crystal & system & functional & remark & result \\
\hline
bare W(110) slab & reaction [C4H9S]* + TaCl5 → Cl* + [C4H9S]TaCl4 at a full inhibitor layer of butanethiol (bound by BuSH → C4H9S* + ½ H2; 6.1 per nm²), less one molecule per cell,, 1.48 nm² cell & rev-vdW-DF2//r²SCAN+rVV10 & not checked against measurements; other bonds change too; the reference layer relaxed to a lower form; the top may be a constrained point on the way into the layer & apparent barrier (transition state vs. separated reactants) 0.34 eV \\
Ge(100)-2×1:H, with a single H on every dimer atom & reaction Ge-H* + MoOCl4 → Ge-MoOCl3* + HCl, 1.28 nm² cell & r²SCAN+rVV10 & this method missed its lab check on barriers; the path was followed in a higher electronic state & apparent barrier (transition state vs. separated reactants) 0.02 eV \\
amorphous SiO2 with 4.1 OH per nm² & reaction O-H* + Ru(EtCp)2 → O-Ru(EtCp)* + EtCpH (Ru(EtCp)2 = bis(ethylcyclopentadienyl)ruthenium) at a full inhibitor layer of benzoic acid (bound by PhCOOH + OH* → C7H5O2* + H2O; 3.4 per nm²), less one molecule per cell,, 1.45 nm² cell & ωB97M-V//r²SCAN+rVV10 & not checked against measurements; one patch of a glass that a learned potential made; the slab has a lower form & apparent barrier (transition state vs. separated reactants) 2.55 eV; Ea from the adsorbed state 3.95 eV; reaction energy from the separated reactants to the adsorbed products 1.79 eV; net reaction energy with reactants and products at infinite separation 2.38 eV \\
amorphous Al₂O₃ with 7.2 OH/nm² & reaction [C8H17O3P]H* + MoO2Cl2 → [C8H17O3P]MoO2Cl* + HCl at a full inhibitor layer of octylphosphonic acid (bound by OctPO3H2 → OctPO3H2*; 4.5 per nm²), less one molecule per cell,, 1.11 nm² cell & optB88-vdW//r²SCAN+rVV10 & not checked against measurements; from a constrained structure, not a true saddle; one patch of a glass that a learned potential made; the products lie above the transition state; the reference layer relaxed to a lower form; the slab has a lower form & apparent barrier (transition state vs. separated reactants) -0.37 eV \\
amorphous HfO2 with 6.7 F per nm² & reaction Mo(CO)6 → Mo(CO)5* + CO, 1.19 nm² cell & r²SCAN+rVV10 & this method missed its lab check on barriers; one patch of a glass that a learned potential made; the slab has a lower form & apparent barrier (transition state vs. separated reactants) 0.41 eV \\
bare cubic TaN(100), distorted & reaction Ru(acac)3 → C15H20O6Ru* + H* (by C-H scission, on the surface's metal atoms; Ru(acac)3 = tris(acetylacetonato)ruthenium), 1.54 nm² cell & optB88-vdW//r²SCAN+rVV10 & r2SCAN+rVV10 missed its lab check on barriers; a structure isn't fully relaxed; crowded by its periodic images; its electronic state is in doubt; the ideal slab's distortion is peculiar to this cell & apparent barrier (transition state vs. separated reactants) -5.79 eV \\
bare TiN(100) & reaction [CH3O]* + Ru(chd)(CO)3 → [CH3O]Ru(chd)(CO)2* + CO (Ru(chd)(CO)3 = tricarbonyl(1,3-cyclohexadiene)ruthenium) at a full inhibitor layer of trimethoxy(propyl)silane (bound by Si(nPr)(OMe)3 → SiC5H13O2* + CH3O*; 1.7 per nm²), less one molecule per cell,, 1.78 nm² cell & r²SCAN+rVV10 & not checked against measurements; a spectator ligand has slipped on or left its metal & apparent barrier (transition state vs. separated reactants) 1.87 eV; Ea from the adsorbed state 2.94 eV; reaction energy from the separated reactants to the adsorbed products 1.35 eV; net reaction energy with reactants and products at infinite separation 1.49 eV \\
bare Cu(111) & reaction HfCp(NMe2)3 → Hf(C5H5)(NMe2)2* + NMe2* (HfCp(NMe2)3 = (cyclopentadienyl)tris(dimethylamido)hafnium) at a full inhibitor layer of thiophene (bound by thiophene → C4H3S* + ½ H2; 4.7 per nm²), 1.48 nm² cell & r²SCAN+rVV10 & not checked against measurements; from a constrained structure, not a true saddle; the inhibitors move aside, over an unknown barrier & apparent barrier (transition state vs. separated reactants) 3.07 eV; Ea from the adsorbed state 3.77 eV; shift of the transition-state energy by the inhibitor, inhibited less uninhibited surface, each at its best site 3.85 eV \\
clean CoSi₂(111) surface with Si-Co-Si trilayer termination & reaction HfCl4 → HfCl3* + Cl* at a full inhibitor layer of butanethiol (bound by BuSH → C4H9S* + H*; 3.6 per nm²), less one molecule per cell,, 1.10 nm² cell & optB88-vdW//r²SCAN+rVV10 & not checked against measurements; the top may be a constrained point on the way into the layer & apparent barrier (transition state vs. separated reactants) -0.45 eV; shift of the transition-state energy by the inhibitor, inhibited less uninhibited surface, each at its best site 0.37 eV \\
bare Ru(0001) slab & reaction [C5H14NSi]* + Hf(MeCp)2Me2 → Me* + [C5H14NSi]Hf(MeCp)2Me* (Hf(MeCp)2Me2 = dimethylbis(methylcyclopentadienyl)hafnium) at a full inhibitor layer of (dimethylamino)trimethylsilane (bound by SiMe3(NMe2) → SiC5H14N* + ½ H2; 1.9 per nm²), 1.57 nm² cell & optB88-vdW//r²SCAN+rVV10 & not checked against measurements; from a constrained structure, not a true saddle; the top may be a constrained point on the way into the layer & apparent barrier (transition state vs. separated reactants) 0.22 eV \\
bare Mo(110) slab & reaction C11H19O2* + H2 → Hthd + H* at a full inhibitor layer of 2,2,6,6-tetramethyl-3,5-heptanedione (enol) (bound by Hthd → C11H19O2* + ½ H2; 1.3 per nm²), 1.54 nm² cell & optB88-vdW//r²SCAN+rVV10 & r2SCAN+rVV10 missed its lab check on layers' densities and losses; a higher saddle may lie on the way & apparent barrier (transition state vs. separated reactants) 0.84 eV; highest energy barrier from a minimum lying on the path itself 1.43 eV \\
hydroxylated (0001) surface of wurtzite ZnO with 5.6 bridging OH groups per nm² & reaction HfCp(NMe2)3 → Hf(C5H5)(NMe2)2* + NMe2* (HfCp(NMe2)3 = (cyclopentadienyl)tris(dimethylamido)hafnium), 1.08 nm² cell & optB88-vdW//r²SCAN+rVV10 & r2SCAN+rVV10 missed its lab check on barriers; the polar slab has an unscreened field; the saddle may be that of another motion & apparent barrier (transition state vs. separated reactants) -1.54 eV \\
disordered RuO₂ on Ru(0001) with an OH density of 3.8 nm⁻² (ruthenium native-oxide model) & reaction Ru(EtCp)2 → C14H17Ru* + H* (by C-H scission, on the surface's metal atoms; Ru(EtCp)2 = bis(ethylcyclopentadienyl)ruthenium) at a full inhibitor layer of aniline (bound by aniline + OH* → C6H6N* + H2O; 3.8 per nm²), less one molecule per cell,, 1.57 nm² cell & rev-vdW-DF2//r²SCAN+rVV10 & not checked against measurements; its electronic state is in doubt; one patch of a glass that a learned potential made; other bonds change too; the inhibitors move aside, over an unknown barrier & apparent barrier (transition state vs. separated reactants) 0.10 eV; Ea from the adsorbed state 1.22 eV; shift of the transition-state energy by the inhibitor, inhibited less uninhibited surface, each at its best site 0.30 eV; reaction energy from the separated reactants to the adsorbed products -0.44 eV \\
hydroxylated m-ZrO₂(1̄11) with 4.5 bridging OH/nm² & reaction Ru(acac)2(CO)2 → Ru(acac)(CO)2* + acac* (Ru(acac)2(CO)2 = bis(acetylacetonato)dicarbonylruthenium), 1.33 nm² cell & r²SCAN+rVV10 & this method missed its lab check on barriers; a higher saddle may lie on the way & apparent barrier (transition state vs. separated reactants) -0.68 eV \\
amorphous Si₃N₄ surface with 4.3 NH₂ nm⁻² and 4.3 NH nm⁻² & reaction N-H* + Ru(EtCp)2 → N-Ru(EtCp)* + EtCpH (Ru(EtCp)2 = bis(ethylcyclopentadienyl)ruthenium) at a full inhibitor layer of pinacolborane (bound by HBpin + H* → BC6H12O2* + H2; 1.7 per nm²), 1.16 nm² cell & ωB97M-V//r²SCAN+rVV10 & not checked against measurements; its edge-sharing tetrahedra may be unusually reactive; one patch of a glass that a learned potential made; the slab has a lower form & apparent barrier (transition state vs. separated reactants) 2.13 eV; Ea from the adsorbed state 3.03 eV; shift of the transition-state energy by the inhibitor, inhibited less uninhibited surface, each at its best site 0.14 eV; reaction energy from the separated reactants to the adsorbed products 1.49 eV; net reaction energy with reactants and products at infinite separation 2.64 eV \\